Computed values

(001) B4BaPt4 surface (space group #87), 7.0 Å thick layer | PBEsol (remark: doubtful: this method may have relaxed the cell to another structure than the given one) | D(E) averaged from about 0.2 eV below to about 0.2 eV above E_F: 0.364 states/eV per atom
(010) OZr2 surface (space group #58), 8.5 Å thick layer | HSEsol | D(E) averaged from about 0.2 eV below to about 0.2 eV above E_F: 0.852 states/eV per atom